Simulation summary

formula & symmetry & case & theory & result \\
\hline
hexagonal SnTaS$_2$ & P6$_3$/mmc & +2% biaxial strain in the (0001) plane, other dimensions held & PBEsol & DOS within ~0.2 eV of E$_F$ 0.297 states/eV per atom; E(ε) − E(0) 9.940 meV/atom; mean biaxial stress (tension positive) 3.877 GPa \\
tetragonal TiNbN$_2$ & P4/mmm & -1% biaxial strain in the (100) plane & WC & DOS within ~0.2 eV of E$_F$ 0.434 states/eV per atom; average Fermi velocity 8.117 10⁵ m/s \\
rhombohedral AlBiO$_3$ & R$\bar{3}$c & - & PBEsol & average volume per atom 10.7 Å³ per atom \\
tetragonal CoPtFe$_6$ & P4/mmm & - & PBEsol & net spin moment 2.25 μB per atom \\